DFT results

DD-PBE0 gives molecular H2 trapped interstitially in an amorphous In/Ga/Zn oxide, In:Ga:Zn = 1:2:1 (εF at the CBM, chemical potential taken from H2 gas) (remark: a learned potential made the glass; not checked against measurements) a standard deviation of the formation energy across sites next to voids where H2 remains intact (q = 0) of 0.09 eV.

HISS predicts that an interstitial O2 molecule in amorphous InGaZnO4 of low density (5.24 g/cm³) (Fermi level at the conduction band minimum, against O2 gas) (remark: a learned potential made the glass; not checked against measurements, and a related check on crystals missed; without dispersion) has a standard deviation of the defect formation energy over void-adjacent sites (q = 0) of 0.10 eV, a standard deviation of the defect formation energy over void-adjacent sites (q = -1) of 0.28 eV and a standard deviation of the defect formation energy over void-adjacent sites (q = -2) of 0.41 eV.